{"compound": "γ-TiCu", "space_group": "P4/nmm", "system": "(001) surface, 11.7 Å film", "method": "LDA", "average DOS within approximately ±0.2 eV of the Fermi level [states/eV per atom]": 1.061}
{"compound": "Pd2SiGe", "space_group": "Pmc21", "system": "(010) surface, 12.3 Å film", "method": "r²SCAN", "average DOS within approximately ±0.2 eV of the Fermi level [states/eV per atom]": 0.404}
{"compound": "tetragonal In1 Pb1 Te2", "space_group": "P4/mmm", "method": "PBEsol", "average DOS within approximately ±0.2 eV of the Fermi level [states/eV per atom]": 0.409, "mean Fermi speed [10⁵ m/s]": 5.673}
{"compound": "tetragonal N1 Ru1 Ta1(100) surface", "space_group": "P4/nmm", "system": "film 4.5 angstroms in thickness", "method": "PBE", "average DOS within approximately ±0.2 eV of the Fermi level [states/eV per atom]": 0.870}